{"formula": "ErCo3Si2", "sg": "Imma", "xc": "GGA-PBE", "cell parameter a [Å]": 6.869, "cell length b [Å]": 9.001, "unit-cell edge length c [Å]": 5.216}
{"formula": "W2Mo", "sg": "P-3m1", "case": "+0.75% biaxial strain in the (0001) plane", "xc": "PET-MAD-S 1.6 (machine-learned potential)", "ΔE vs. the undeformed cell [meV per atom]": 2.165, "average in-plane stress (tensile positive) [GPa]": 2.908}